DFT results

- interstitial O in amorphous InGaZnO4 (cooled at 270 K/ps), at a site where it rests at charge 0 as a peroxide ion, with O bonded to In at 2.18 Å, In at 2.21 Å, and O bonded to In at 2.11 Å: HSE06 (relaxed in HSE06) (remark: a learned potential made the glass; not checked against measurements, and a related check on crystals missed; the RPA puts such levels lower in energy; one site in one model) transition level below conduction band (0/-2) 0.91 eV